Simulation summary

Si₄O₅N₂ on Si(001), Si dangling bond (backed by three Si, a model of the Pb1 centre) near the interface, 1.1 Å on the silicon side of interface no. 2 by r2SCAN (remark: one site in one model; one charge is only metastable; the same calculation in HSE06 failed its lab check) => defect level (+1/0) above EV of silicon -0.15 eV, defect level (0/-1) above EV of silicon 0.88 eV
O vacancy near an interface of the HfO₂/SiO₂/Si(001) stack, 0.1 Å into the amorphous HfO2 from interface 2, the first interface of SiO2 with HfO2, at a site bonded to 2 Hf + 1 Si by TASK (remark: one site in one model; one charge is only metastable; the defect moves or rebonds away from this site; includes a wider rearrangement of the stack; not converged with the cell's size; a lower structure may be missing; the same calculation in HSE06 missed its lab check) => defect level (+2/+1) above EV of silicon 2.02 eV
near-interface Si dangling bond with three Si back-bonds at HfO₂/Si(001), 0.6 Å below the upper HfO₂/Si(001) interface (interface 1), in the Si by HSE06 (remark: one site in one model; this method failed its lab check) => defect level (0/-1) above EV of silicon 0.85 eV
H_i in the interfacial region of Si₃N₄ on Si(001), depth 2.1 Å in Si (interface 1), bonded to 1 Si in charge state +1 and to 1 Si in charge state -1 by HISS (remark: one site in one model; its depth differs with its charge; the same calculation in HSE06 missed its lab check) => defect level (+1/0) above EV of silicon 0.75 eV
B occupying a lattice site of Si with additional H near the interface between a film of SiO₂ and its Si(001) substrate, 3.7 Å on the silicon side of interface no. 1 by HSE06 (remark: one site in one model; one charge is only metastable; the passivant doesn't stay bonded at the defect; its depth differs with its charge; this method missed its lab check) => defect level (0/-1) above EV of silicon 1.32 eV, defect level (-1/-2) above EV of silicon 1.42 eV